Computed values

Q: What does r²SCAN give for SnO2 (P42/mnm) doped on the O site at an atomic ratio I/(I+O) of 3.12% (1.7×10²¹ cm⁻³) (neutral dopant superlattice, lattice fixed at the undoped r2SCAN value, Cs site, without SOC) (remark: not checked against measurements; the host is distorted throughout the cell; another form is close in energy, and other methods may prefer it)?
A: The dopant-induced energy shift of the lowest-lying state split from the valence-band edge is -0.225 eV, the VBM spectral weight (lowest split component) is 65 %, the doping-induced shift of the second-lowest sublevel of the split valence band edge is 0.295 eV and the spectral weight in the next-to-lowest level arising from valence band edge splitting is 14 %.

Task: estimate the HSE06 on r²SCAN geometries result for Cd-doped BP (F-43m, 6.7×10²⁰ cm⁻³, 1.56% of B sites substituted) (without spin-orbit coupling, periodic arrangement of neutral dopant atoms, undoped bulk r2SCAN cell dimensions) (remark: not checked against measurements; its carriers are neither clearly free nor bound; the valence band edge is ill-defined).
Answer: dopant-induced energy shift of the lowest-lying state split from the valence-band edge -0.345 eV, VBM spectral weight (lowest split component) 51 %, doping-induced shift of the second-lowest sublevel of the split valence band edge 0.467 eV and spectral weight in the next-to-lowest level arising from valence band edge splitting 46 %

Task: estimate the HSE06 on r²SCAN geometries result for Al_Cd-doped wurtzite CdS (P63mc, 6.25% of Cd sites, 1.2×10²¹ cm⁻³) (periodic dopant array, charge state q = 0, cell fixed to the undoped r2SCAN+rVV10 lattice, no SOC) (remark: not checked against measurements).
Answer: dopant-induced energy shift of the lowest-lying state split from the valence-band edge -0.579 eV, VBM spectral weight (lowest split component) 8 %, doping-induced shift of the second-lowest sublevel of the split valence band edge -0.070 eV and spectral weight in the next-to-lowest level arising from valence band edge splitting 81 %

Q: What does TASK on r²SCAN geometries give for the P-4m2 phase of Si3Ge with zinc substituted for 6.25% of its germanium atoms (7.5×10²⁰ dopants per cm³) (ordered alloy, neutral dopants in a periodic supercell, undoped r2SCAN lattice parameters, without SOC) (remark: not checked against measurements)?
A: The dopant-induced energy shift of the lowest-lying state split from the valence-band edge is -0.798 eV, the VBM spectral weight (lowest split component) is 13 %, the doping-induced shift of the second-lowest sublevel of the split valence band edge is 0.280 eV and the spectral weight in the next-to-lowest level arising from valence band edge splitting is 86 %.

Task: estimate the HSE06 on r²SCAN geometries result for In2O3 (Ia-3) with As on 3.12% of the In sites (9.5×10²⁰ cm⁻³) (periodic array of neutral dopants, site beside 6 O, at the undoped r2SCAN lattice, site symmetry 1, no spin-orbit coupling) (remark: not checked against measurements; another form is close in energy, and other methods may prefer it).
Answer: dopant-induced energy shift of the lowest-lying state split from the valence-band edge -0.296 eV, VBM spectral weight (lowest split component) 10 %, doping-induced shift of the second-lowest sublevel of the split valence band edge -0.106 eV, spectral weight in the next-to-lowest level arising from valence band edge splitting 26 %, shift of the third-lowest valence-band-edge sublevel upon doping 0.076 eV and spectral weight of the third-lowest split valence-band-edge level 55 %

Q: What does TASK on r²SCAN+rVV10 geometries give for 2H-WS2 (P63/mmc) with Si on 2.08% of the S sites (7.7×10²⁰ cm⁻³) (bulk layered crystal, periodic array of neutral dopants, at the undoped r2SCAN+rVV10 lattice, no spin-orbit coupling) (remark: not checked against measurements; the valence band edge is ill-defined)?
A: The dopant-induced energy shift of the lowest-lying state split from the valence-band edge is -0.272 eV, the VBM spectral weight (lowest split component) is 46 %, the doping-induced shift of the second-lowest sublevel of the split valence band edge is 0.395 eV and the spectral weight in the next-to-lowest level arising from valence band edge splitting is 51 %.

Task: estimate the r²SCAN result for GaN in the P63mc structure containing 6.1×10²⁰ bismuth impurities per cubic centimeter on 1.39% of the nitrogen lattice positions (without spin-orbit coupling, periodic arrangement of neutral dopant atoms, undoped bulk r2SCAN cell dimensions) (remark: not checked against measurements).
Answer: dopant-induced energy shift of the lowest-lying state split from the valence-band edge -0.079 eV, VBM spectral weight (lowest split component) 81 %, doping-induced shift of the second-lowest sublevel of the split valence band edge 0.945 eV and spectral weight in the next-to-lowest level arising from valence band edge splitting 11 %

Task: estimate the HSE06 on r²SCAN geometries result for In2O3 (Ia-3) with S on 4.17% of the O sites (1.9×10²¹ cm⁻³) (periodic array of neutral dopants, at the undoped r2SCAN lattice, no spin-orbit coupling) (remark: not checked against measurements).
Answer: dopant-induced energy shift of the lowest-lying state split from the valence-band edge -0.150 eV, VBM spectral weight (lowest split component) 16 %, doping-induced shift of the second-lowest sublevel of the split valence band edge -0.022 eV, spectral weight in the next-to-lowest level arising from valence band edge splitting 64 %, shift of the third-lowest valence-band-edge sublevel upon doping 0.535 eV and spectral weight of the third-lowest split valence-band-edge level 9 %

Task: estimate the TASK on r²SCAN geometries result for 3C-SiC:Zn (F-43m, 1.56% of Si sites, [Zn] = 7.6×10²⁰ cm⁻³) (without spin-orbit coupling, periodic arrangement of neutral dopant atoms, undoped bulk r2SCAN cell dimensions) (remark: not checked against measurements; the valence band edge is ill-defined).
Answer: doping-induced energy shift of the lowest VBM sublevel, majority spin -0.231 eV, weight of the valence band maximum (VBM) state in its lowest split level, majority spin 35 %, doping-induced energy shift of the second-lowest VBM sublevel, majority spin 0.144 eV and share of the valence-band-edge spectral weight in its second-lowest split component (majority spin) 63 %

Q: What does LAK on r²SCAN geometries give for BAs:Cd (F-43m, [Cd] = 1.1×10²¹ cm⁻³, 3.12% of the B sublattice) (without spin-orbit coupling, periodic arrangement of neutral dopant atoms, undoped bulk r2SCAN cell dimensions) (remark: not checked against measurements; its carriers are neither clearly free nor bound; the valence band edge is ill-defined)?
A: The dopant-induced energy shift of the lowest-lying state split from the valence-band edge is -0.779 eV, the VBM spectral weight (lowest split component) is 30 %, the doping-induced shift of the second-lowest sublevel of the split valence band edge is 0.419 eV and the spectral weight in the next-to-lowest level arising from valence band edge splitting is 66 %.

Task: estimate the r²SCAN result for P63mc ZnO containing 2.6×10²¹ cm⁻³ of Ge_Zn substitutional defects (6.25% of Zn sites) (neutral dopant superlattice, lattice fixed at the undoped r2SCAN value, Cs site, without SOC) (remark: not checked against measurements).
Answer: dopant-induced energy shift of the lowest-lying state split from the valence-band edge -0.199 eV, VBM spectral weight (lowest split component) 14 %, doping-induced shift of the second-lowest sublevel of the split valence band edge -0.051 eV, spectral weight in the next-to-lowest level arising from valence band edge splitting 36 %, shift of the third-lowest valence-band-edge sublevel upon doping -0.009 eV and spectral weight of the third-lowest split valence-band-edge level 14 %

Q: What does r²SCAN on r²SCAN+rVV10 geometries give for 2H-WSe2 (P63/mmc) with a substitutional P_Se density of 6.7×10²⁰ cm⁻³ (2.08% of the Se sublattice) (bulk layered structure, periodically repeated neutral impurities, r2SCAN+rVV10 lattice of the pure host, spin-orbit coupling not included) (remark: not checked against measurements)?
A: The dopant-induced energy shift of the lowest-lying state split from the valence-band edge is -0.564 eV, the VBM spectral weight (lowest split component) is 10 %, the doping-induced shift of the second-lowest sublevel of the split valence band edge is 0.117 eV and the spectral weight in the next-to-lowest level arising from valence band edge splitting is 89 %.

Task: estimate the r²SCAN result for BN in the cubic F-43m structure with 3.12% of the N atoms replaced by Si (2.7×10²¹ cm⁻³) (without spin-orbit coupling, r2SCAN cell size and shape kept as before doping, periodically spaced neutral dopants, local point group 3m) (remark: not checked against measurements; another form is close in energy, and other methods may prefer it).
Answer: doping-induced energy shift of the lowest VBM sublevel, majority spin -0.490 eV, weight of the valence band maximum (VBM) state in its lowest split level, majority spin 21 %, doping-induced energy shift of the second-lowest VBM sublevel, majority spin -0.427 eV, share of the valence-band-edge spectral weight in its second-lowest split component (majority spin) 48 %, shift on doping of the third-lowest level into which the valence band edge splits, majority spin 1.372 eV and majority-spin spectral weight of the third-lowest level of the split top of the valence band 11 %

Task: estimate the r²SCAN result for Ca-doped GaAs (F-43m, 6.9×10²⁰ cm⁻³, 3.12% of Ga sites substituted) (without spin-orbit coupling, periodic arrangement of neutral dopant atoms, undoped bulk r2SCAN cell dimensions) (remark: not checked against measurements).
Answer: dopant-induced energy shift of the lowest-lying state split from the valence-band edge -0.553 eV, VBM spectral weight (lowest split component) 8 %, doping-induced shift of the second-lowest sublevel of the split valence band edge 0.059 eV and spectral weight in the next-to-lowest level arising from valence band edge splitting 90 %

Task: estimate the HSE06 on r²SCAN geometries result for BN in the cubic F-43m structure with 6.25% of the B atoms replaced by Zn (5.3×10²¹ cm⁻³) (without spin-orbit coupling, periodic arrangement of neutral dopant atoms, undoped bulk r2SCAN cell dimensions) (remark: not checked against measurements; its carriers are neither clearly free nor bound; the valence band edge is ill-defined).
Answer: dopant-induced energy shift of the lowest-lying state split from the valence-band edge -1.023 eV, VBM spectral weight (lowest split component) 29 %, doping-induced shift of the second-lowest sublevel of the split valence band edge 0.671 eV and spectral weight in the next-to-lowest level arising from valence band edge splitting 62 %

Task: estimate the r²SCAN result for Zn2SnO4 (P4122), with 12.5% of Sn replaced by Sb (1.5 × 10^21 cm^-3) (without spin-orbit coupling, periodic arrangement of neutral dopant atoms, undoped bulk r2SCAN cell dimensions) (remark: not checked against measurements).
Answer: dopant-induced energy shift of the lowest-lying state split from the valence-band edge -0.180 eV, VBM spectral weight (lowest split component) 19 %, doping-induced shift of the second-lowest sublevel of the split valence band edge -0.045 eV, spectral weight in the next-to-lowest level arising from valence band edge splitting 46 %, shift of the third-lowest valence-band-edge sublevel upon doping 0.006 eV and spectral weight of the third-lowest split valence-band-edge level 31 %